Computed values

Within HSE06, the complex formed by a gallium monovacancy and a hydrogen interstitial in InGaZnO4 (P2/m, monoclinic) (Ga and Zn ordered in rows, charge -1, spin 1/2, about C1 symmetry, nucleus: Ga with 5 O at 1.86 to 2.18 Å, 1.89 Å from the atom with the most spin) (remark: this charge is never the stable one; the isotropic part lacks core polarization) is found to have a ⁶⁹Ga isotropic hyperfine coupling of -90.4 MHz and a dipolar hyperfine coupling T(⁶⁹Ga) (A∥ = A_iso + 2T) of -0.89 MHz. Magnesium incorporated on the gallium sublattice in β-Ga2O3 (C2/m, monoclinic) (charge +1, spin 1, on the Ga site with 6 O at a mean 2.00 Å, about C1 symmetry, nucleus: O with 2 Ga at 1.90 Å and 1 Mg at 2.07 Å, 3.0 Å from the atom with the most spin) was studied in DD-PBE0 on HSE06 geometries, where its isotropic hyperfine interaction with the oxygen-17 nucleus equals -37.2 MHz, its b(¹⁷O) in A∥ = a + 2b equals -45.4 MHz, its electric quadrupole interaction constant eQV_zz/h of O-17 equals -6.93 MHz and its site spin magnetisation (Voronoi-cell integration) equals 0.574 electrons. Within ωB97M-V//r2SCAN+rVV10, the etch step (*Si)SiBr3 + HF(g) + H2O(g) → *SiH + H2O(g) + SiBr3F(g) (HF breaking the last Si-Si back bond, with H2O as the proton's relay) on Si(111) with one H bonded to every outermost Si atom (1.15 nm^2 surface supercell) (remark: r2SCAN+rVV10 missed its lab check on barriers; a higher saddle may lie on the way; the saddle covers only a later part of the step; the saddle covers only part of the step) is found to have a reverse activation energy from the adsorbed products of 2.81 eV. Zr on Sr's site in cubic SrTiO3 (Pm-3m) (in the growth that favours it most, with chemical potentials relative to the elements of -1.88 eV for Zr and -2.26 eV for Sr) was studied in r2SCAN with HSE06 band edges + a hydrogenic model with r2SCAN's band mass (remark: not checked against measurements), where its ΔE_f(q = +1) with the Fermi energy at the VBM equals -2.08 eV and its ΔE_f(q = 0) with the Fermi energy at the VBM equals 1.25 eV. the reactant complex of the gas-phase reaction MoH2Cp2 + Si(OH)(NH2)3 → MoH2(OSi(NH2)3)Cp + CpH (singlet; second reactant: a molecular model of a silanol on nitride; surface modeled: silicon nitride) was studied in ωB97X-D3(BJ), where its length of the Mo–C bond that is cleaved in the reaction equals 2.23 angstrom, its Mayer bond order of the Mo–C bond broken in the reaction equals 2.46, its length of the H–O bond that is cleaved in the reaction equals 0.97 angstrom, its Mayer bond order of the H–O bond broken in the reaction equals 0.87, its separation of the molybdenum and oxygen atoms between which the reaction forms a bond equals 3.67 angstrom and its MBO of the Mo–O bond that forms in the reaction equals 0.00. Ta (Im-3m, cubic) (uniaxial strain ε_zz, z ⊥ (100), ε_xx = ε_yy = ε_xy = 0) was studied in r2SCAN, where its spacing of the Ta-Ta neighbours stretched most by the load at 15% strain in tension equals 3.798 angstrom and its spacing of the Ta-Ta neighbours stretched most by the load at 18% strain in tension equals 3.897 angstrom. Within r2SCAN+rVV10, the reaction HF(g) → F(surface) + 1/2 H2(g) on TiN (100) surface, bare before adsorption, with 2.8 × 10¹⁴ F atoms/cm² adsorbed (0.71 nm^2 surface supercell) (remark: not checked against measurements) is found to have a mean reaction energy between zero coverage and this coverage of -1.80 eV. the reaction CNH2* → CNH* + H* on Si/Ti-terminated Ti5Si3(0001) was studied in rev-vdW-DF2 (remark: this method missed its lab check; the program warned about an electronic state; the barrier may be too low, as DFT didn't follow the whole path), where its forward barrier E_a,fwd, referenced to the adsorbed reactant equals 0.84 eV. decomposition of adsorbed CHNC(CH3)NC to adsorbed CH3C(N)NC and adsorbed CH on Al/Co-terminated CoAl(110) was studied in optB88-vdW//rev-vdW-DF2 (remark: the same calculation in rev-vdW-DF2 missed its lab check), where its forward barrier E_a,fwd, referenced to the adsorbed reactant equals 0.95 eV. the gas-phase dissociative ionization e⁻ + GeCl2(OMe) → GeCl(OMe) + Cl⁺ + 2 e⁻ was studied in r2SCAN-D4//ωB97X-D3(BJ) (remark: not checked against measurements), where its 0 K thermochemical limit for the reaction equals 15.07 eV. a peroxide defect (q = +2) formed by hole self-trapping in amorphous In-Zn oxide with In:Zn = 2:1 (on atoms within a few Å of an O site at the top of the valence band, originally bonded to Zn at 1.91 Å, Zn at 2.13 Å, In at 2.14 Å, In at 2.18 Å) was studied in HISS (remark: a learned potential made the glass; not checked against measurements, and a related check on crystals missed; a single hole may be bound too weakly; one site in one model; includes a lasting rearrangement of the glass), where its U_eff equals -1.10 eV. the reaction ZnCl2* → ZnCl* + Cl* on Cu(111) was studied in optB88-vdW//rev-vdW-DF2 (remark: the same calculation in rev-vdW-DF2 missed its lab check; the saddle is mainly another motion than the bond's breaking), where its forward barrier E_a,fwd, referenced to the adsorbed reactant equals 0.05 eV and its E_TS − E(gas-phase reactant) equals -1.29 eV. an H-occupied O vacancy in amorphous In-Zn oxide with In:Zn = 1:5 (per-site values, averaged) was studied in HISS + transition-state theory with r2SCAN prefactors (remark: a learned potential made the glass; not checked against measurements; in r2SCAN it would probably ionise first at some sites), where its lg(k/s⁻¹) at 100 °C of the lowest-barrier reaction turning metal-bound H into hydroxyl, q = +1 equals -6.7, its lg(k/s⁻¹) at 250 °C of the lowest-barrier reaction turning metal-bound H into hydroxyl, q = +1 equals -1.0 and its lg(k/s⁻¹) at 400 °C of the lowest-barrier reaction turning metal-bound H into hydroxyl, q = +1 equals 2.2. interstitial O in an W(110)-electroded amorphous SiO2 stack with an areal O excess of 1.8 nm⁻² (2.0 Å from the outermost atomic plane of the electrode at interface 2, 8.8×10¹³ cm⁻²) was studied in PBEsol (remark: one site in one model), where its change in the electrode's Bader electron count caused by the defect equals -0.31 and its Bader charge on O equals -1.40 e. Si-doped polar orthorhombic Hf0.5Zr0.5O2 (Pca2₁) with Si on 6.25% of cation sites (film orientation (001), biaxial strain -2%, alloy model: one Hf15Zr15Si2O64 SQS, domain state: single, tensor axes: 1 = long axis, 3 = P direction from the fluorite reference) was studied in r2SCAN (remark: not checked against measurements), where its C44 equals 80 GPa, its C55 equals 42 GPa and its C66 equals 110 GPa. α-cristobalite SiO2(101) with 4.9 single silanols per nm², after replacing 1.2 OH per nm² by F (1.63 nm² cell) was studied in r2SCAN+rVV10 (remark: from a provisional projection), where its baseline mean ICOHP per surviving Si–O back bond, prior to modification, surface Si that goes on to bond 1 added F equals -8.98 eV and its average Si-O back-bond ICOHP after surface modification (unbroken bonds, surface Si with 1 added F) equals -9.13 eV. Within r2SCAN+rVV10//rev-vdW-DF2, the reaction cyclo[CH2CHCHCHCHCH]* → C6H6* + H* on Ru/Si-terminated CsCl-type RuSi(110) (remark: the same calculation in rev-vdW-DF2 missed its lab check) is found to have a forward barrier E_a,fwd, referenced to the adsorbed reactant of 0.85 eV. the second transition state in the aqueous cleavage of the Si-O bond of Si(OH)2-O in the ring Si(OH)2O(SiH2O)4 (a cluster model of SiO2) by water (3 further explicit waters, in pure water, associative path; at this point: 2 H transfers) was studied in ωB97M-V/SMD//B3LYP-D4, where its Si-O WBO (bond to leaving group) equals 0.53, its IAO charge on the central Si atom equals 1.87 e and its net atomic charge of the leaving O from IAO population analysis equals -1.03 e. Within ωB97M-V//ωB97X-D3(BJ), the gas-phase dissociation TiMeF3⁺ → TiMeF2⁺ + F (remark: not checked against measurements) is found to have a dissociation energy D_0 of 4.02 eV. Within HSE06 on r2SCAN geometries, a Ga atom (bonded to 4 O at 1.83 to 1.87 Å) in amorphous In-Ga-Zn oxide (In:Ga:Zn = 2:1:1) (defect-free, quenched sample 2) (remark: such values missed their lab check; a learned potential made the glass) is found to have a gallium-71 quadrupolar coupling C_Q of -12.0 MHz. a freestanding ZrO2 membrane with (010) faces and 6 cation layers, derived from the monoclinic P21/c polymorph (both in-plane lattice parameters strained by +1.5%, bare faces) was studied in r2SCAN+rVV10 (remark: not checked against measurements), where its cation layer 1–2 spacing (surface layer = 1, avg. of both sides) equals 2.379 angstrom, its cation layer 2–3 spacing (surface layer = 1, avg. of both sides) equals 2.641 angstrom and its cation layer 3–4 spacing (surface layer = 1, avg. of both sides) equals 2.567 angstrom. One HCl molecule in amorphous Si36N22C28H54 (SiCN:H, [H] = 39 at.%) (bottleneck in one amorphous cell, ringed by 13 Si, 10 C and 3 N atoms, centred 1.73 Å from the closest atom of the unperturbed matrix, shortest contact d(H–H) = 1.98 Å) was studied in PBE0-D3(BJ) on r2SCAN+rVV10 geometries (remark: not checked against measurements; the glass is a bond-switching model; for the intact gas, which may also react with the glass), where its bottleneck energy of the easiest permeation path through the glass, relative to the permeant in vacuum equals 0.61 eV and its migration barrier from the lowest-energy site to the highest saddle point on the most favorable path through the glass equals 1.23 eV. Within r2SCAN+rVV10//rev-vdW-DF2, CHCO(ads) → CHC(ads) + O(ads) on the Mo(111) surface (remark: the same calculation in rev-vdW-DF2 missed its lab check) is found to have a forward barrier E_a,fwd, referenced to the adsorbed reactant of 0.86 eV. substitutional Cl on the Al site of the Σ9(221)[1-10] symmetric tilt grain boundary in CsCl-type RuAl (1.25 solute atoms/nm²) was studied in r2SCAN, where its nearest-neighbor Cl-Ru distance (shortest) equals 2.42 angstrom, its nearest-neighbor Cl-Al distance (shortest) equals 3.01 angstrom, its QTAIM (Bader) atomic charge of the Cl solute equals -0.52 e and its change in grain boundary normal expansion with respect to the clean boundary equals 0.06 angstrom. Within transition-state theory on r2SCAN+rVV10, dicarbonyl(methylcyclopentadienyl)(nitrosyl)molybdenum adsorbed on a full inhibitor layer of acetylacetone (enol) (bound by Hacac + NH2* → C5H7O2* + NH3; 3.4 per nm²) on a-Si3N4 with 4.3 NH2/nm² and 4.3 NH/nm² (simulation cell cross-section 1.16 nm²) (remark: not checked against measurements; one patch of a glass that a learned potential made; the slab has a lower form; with estimated vibrations) is found to have an E_a(molecular desorption, 250 °C) in the Arrhenius rate law of 0.53 eV, a log₁₀ of the Arrhenius prefactor for desorption of the intact molecule, in s⁻¹, at 250 °C of 17.9, a log10(k_des/s⁻¹) for molecular desorption at 150 °C of 11.5 and a log10(k_des/s⁻¹) for molecular desorption at 250 °C of 12.8. Within r2SCAN + T-matrix and Boltzmann transport, manganese incorporated on the aluminum sublattice in sapphire (Al2O3) (q = +1, S = 3/2, n_def = 1×10²⁰ cm⁻³, without phonon–carrier scattering, orientational average) (remark: this method missed its lab check on dopants that give free carriers; the defect's scattering is probably a little low; leaves out scattering by the defect's spin or reorientation) is found to have a κ_lat at room temperature with the defect modeled as a pure force-constant perturbation of 38.0 W m⁻¹ K⁻¹. the DEA reaction of an isolated Os(OH) molecule yielding Os⁻ and neutral OH was studied in ωB97M-V//ωB97X-D3(BJ) (remark: not checked against measurements), where its 0 K thermochemical limit for the reaction equals 2.82 eV. Within r2SCAN-D4/SMD//B3LYP-D4, aqueous-phase scission of the silicon–carbon bond in Si(NH2)3-CH2SiH3 (a molecular model for SiCN) by the HF2⁻ ion (extra explicit waters: 3, etchant: 1 M, mechanism: associative) (remark: this method missed its lab check) is found to have a Gibbs free energy of the product complex relative to the separated reactants at 25 °C of -112.4 kJ/mol. O-site vacancy in amorphous quaternary In–Ga–Zn–O, In:Ga:Zn = 2:3:1 (Δμ = 0 relative to ½O2, E_F = CBM, sample 5 with 174 atoms) was studied in r2SCAN (remark: a learned potential made the glass; not checked against measurements), where its formation energy of the most favorable site in the +2 charge state equals 1.96 eV and its formation energy of the most favorable site in the 0 charge state equals 2.93 eV. Within PBEsol + Boltzmann transport with electron-phonon scattering, AuCd-type MoPt (lattice constants ordered as b < a < c) (remark: the same calculation in r2SCAN missed its lab check on Hall coefficients for a constant mean free path; so anisotropic that a polycrystal's value can lie far from the mean) is found to have an ordinary Hall coefficient R_0 at 295 K in a weak field parallel to a (negative for electron-like carriers) of 4.87 ×10⁻¹⁰ m³/C, an ordinary Hall coefficient R_0 at 295 K in a weak field parallel to b (negative for electron-like carriers) of 6.13 ×10⁻¹⁰ m³/C, a R_H (ordinary, B → 0, B ∥ c, T = 295 K, negative if electron-like) of 2.22 ×10⁻¹⁰ m³/C, an orientation-averaged normal Hall coefficient at 295 K (low field, negative for n-type conduction) of 4.41 ×10⁻¹⁰ m³/C and a μ_Hall (295 K, e-ph scattering only, from direction-averaged quantities) of 21 cm² V⁻¹ s⁻¹. Within PBEsol, perovskite SrTiO3 with 1 Nb for Ti and 1 N for O in 8 formula units (lowest arrangement found, stress-free, space group P1, pseudocubic axes a ≤ b ≤ c) (remark: not checked against measurements; the cell is polar, so this may be a frozen ferroelectric's response; omits the quantum motion that keeps real SrTiO3 non-polar; includes local shifts around the defects) is found to have an ionic polarization calculated from formal charges of 17.6 μC cm⁻². Within r2SCAN, BaIn2 (Imma) (r2SCAN structure, axes a < b < c) is found to have an average Fermi velocity of 5.86 ×10⁵ m/s.